Calculated properties

Formula  System  Method  Remark  Smallest Ir-Ir separation within the cluster [angstrom]  Minimum distance to surface Si atoms [angstrom]  net Bader charge of the cluster [e]  Cluster–support adhesion energy, E_adh (gas-phase cluster fixed in the adsorbed geometry as reference, positive for binding) [eV]
Ir_2/H:Si(100)-(2×1), each dimer atom singly H-capped  lowest form found, including any reaction with the surface  r2SCAN+rVV10  an atom lies within the surface; the lowest form lies wholly beneath the top layer; it reacts with the surface, and a lower structure may well be missing  3.22  2.27  -2.86  10.64